DFT results

* Ti2RuS4 (C2/m, No. 12): DFT (r2SCAN) interband part of Im ε(ω) at a photon energy of 0.5 eV 46, interband part of Im ε(ω) at a photon energy of 0.75 eV 38, interband part of Im ε(ω) at a photon energy of 1 eV 26, interband part of Im ε(ω) at a photon energy of 1.25 eV 22, interband part of Im ε(ω) at a photon energy of 1.5 eV 15, interband part of Im ε(ω) at a photon energy of 2 eV 12
* Sc3IrGa3Ge2 (P-62m): DFT (r2SCAN) interband part of Im ε(ω) at a photon energy of 0.5 eV 23, interband part of Im ε(ω) at a photon energy of 0.75 eV 6.5, interband part of Im ε(ω) at a photon energy of 1 eV 7.4, interband part of Im ε(ω) at a photon energy of 1.25 eV 21, interband part of Im ε(ω) at a photon energy of 1.5 eV 18, interband part of Im ε(ω) at a photon energy of 2 eV 21
* BiRhTiO6 (P312, No. 149): DFT (r2SCAN) interband part of Im ε(ω) at a photon energy of 0.5 eV 25, interband part of Im ε(ω) at a photon energy of 0.75 eV 29, interband part of Im ε(ω) at a photon energy of 1 eV 24, interband part of Im ε(ω) at a photon energy of 1.25 eV 9.5, interband part of Im ε(ω) at a photon energy of 1.5 eV 2.3, interband part of Im ε(ω) at a photon energy of 2 eV 1.5
* Y8Ge3AsTe3 (R-3m, No. 166): r2SCAN+rVV10 interband part of Im ε(ω) at a photon energy of 0.5 eV 25, interband part of Im ε(ω) at a photon energy of 0.75 eV 8.9, interband part of Im ε(ω) at a photon energy of 1 eV 8.9, interband part of Im ε(ω) at a photon energy of 1.25 eV 8.8, interband part of Im ε(ω) at a photon energy of 1.5 eV 11, interband part of Im ε(ω) at a photon energy of 2 eV 12
* Th2CP (R-3m, No. 166): DFT (r2SCAN) interband part of Im ε(ω) at a photon energy of 0.5 eV 35, interband part of Im ε(ω) at a photon energy of 0.75 eV 13, interband part of Im ε(ω) at a photon energy of 1 eV 5.2, interband part of Im ε(ω) at a photon energy of 1.25 eV 3.0, interband part of Im ε(ω) at a photon energy of 1.5 eV 4.1, interband part of Im ε(ω) at a photon energy of 2 eV 8.6
* La3B2N3 (P2/m, No. 10): DFT (r2SCAN) interband part of Im ε(ω) at a photon energy of 0.5 eV 12, interband part of Im ε(ω) at a photon energy of 0.75 eV 13, interband part of Im ε(ω) at a photon energy of 1 eV 8.6, interband part of Im ε(ω) at a photon energy of 1.25 eV 5.5, interband part of Im ε(ω) at a photon energy of 1.5 eV 5.8, interband part of Im ε(ω) at a photon energy of 2 eV 6.5
* Sr2CuAg3 (Fmmm): DFT (r2SCAN) interband part of Im ε(ω) at a photon energy of 0.5 eV 42, interband part of Im ε(ω) at a photon energy of 0.75 eV 16, interband part of Im ε(ω) at a photon energy of 1 eV 7.4, interband part of Im ε(ω) at a photon energy of 1.25 eV 13, interband part of Im ε(ω) at a photon energy of 1.5 eV 17, interband part of Im ε(ω) at a photon energy of 2 eV 12
* Mg2Pt5Si (Pbam, No. 55): DFT (r2SCAN) interband part of Im ε(ω) at a photon energy of 0.5 eV 27, interband part of Im ε(ω) at a photon energy of 0.75 eV 40, interband part of Im ε(ω) at a photon energy of 1 eV 45, interband part of Im ε(ω) at a photon energy of 1.25 eV 50, interband part of Im ε(ω) at a photon energy of 1.5 eV 49, interband part of Im ε(ω) at a photon energy of 2 eV 30
* Sc3Ag2Zn7 (R-3m, No. 166): DFT (r2SCAN) interband part of Im ε(ω) at a photon energy of 3 eV 10, interband part of Im ε(ω) at a photon energy of 5 eV 8.9
* ScNi2Sn3 (I4/mmm): DFT (r2SCAN) interband part of Im ε(ω) at a photon energy of 0.5 eV 66, interband part of Im ε(ω) at a photon energy of 0.75 eV 31, interband part of Im ε(ω) at a photon energy of 1 eV 24, interband part of Im ε(ω) at a photon energy of 1.25 eV 20, interband part of Im ε(ω) at a photon energy of 1.5 eV 23, interband part of Im ε(ω) at a photon energy of 2 eV 20
* RbZn13 (Fm-3c, No. 226): DFT (r2SCAN) interband part of Im ε(ω) at a photon energy of 0.5 eV 28, interband part of Im ε(ω) at a photon energy of 0.75 eV 72, interband part of Im ε(ω) at a photon energy of 1 eV 71, interband part of Im ε(ω) at a photon energy of 1.25 eV 79, interband part of Im ε(ω) at a photon energy of 1.5 eV 53, interband part of Im ε(ω) at a photon energy of 2 eV 32
* Zr6MnTe2 (P-62m, No. 189): DFT (r2SCAN) interband part of Im ε(ω) at a photon energy of 0.5 eV 61, interband part of Im ε(ω) at a photon energy of 0.75 eV 47, interband part of Im ε(ω) at a photon energy of 1 eV 37, interband part of Im ε(ω) at a photon energy of 1.25 eV 34, interband part of Im ε(ω) at a photon energy of 1.5 eV 31, interband part of Im ε(ω) at a photon energy of 2 eV 24
* CoPd3In2Se6 (P-3m1, No. 164): DFT (r2SCAN) interband part of Im ε(ω) at a photon energy of 3 eV 13, interband part of Im ε(ω) at a photon energy of 5 eV 7.0
* BaZr4S8 (R-3m, No. 166): r2SCAN+rVV10 interband part of Im ε(ω) at a photon energy of 3 eV 4.7, interband part of Im ε(ω) at a photon energy of 5 eV 4.1
* Sc9Ni5Ge8 (Immm, No. 71): DFT (r2SCAN) interband part of Im ε(ω) at a photon energy of 3 eV 12, interband part of Im ε(ω) at a photon energy of 5 eV 10
* YRh6Zn5 (Immm): DFT (r2SCAN) interband part of Im ε(ω) at a photon energy of 0.5 eV 77, interband part of Im ε(ω) at a photon energy of 0.75 eV 30, interband part of Im ε(ω) at a photon energy of 1 eV 21, interband part of Im ε(ω) at a photon energy of 1.25 eV 20, interband part of Im ε(ω) at a photon energy of 1.5 eV 18, interband part of Im ε(ω) at a photon energy of 2 eV 17